DFT results

According to DFT (PBEsol), monoclinic Ca1 F1 O1 (No. 12) has an elastic Debye temperature of 519.9 K. According to r2SCAN meta-GGA, hexagonal ordered Hf0.5Zr1.5TaN3 (No. 187) (using the HfTa2Nb3N6 cell parameters) has a phonon-limited resistivity at 300 K of 33.7 μΩ cm.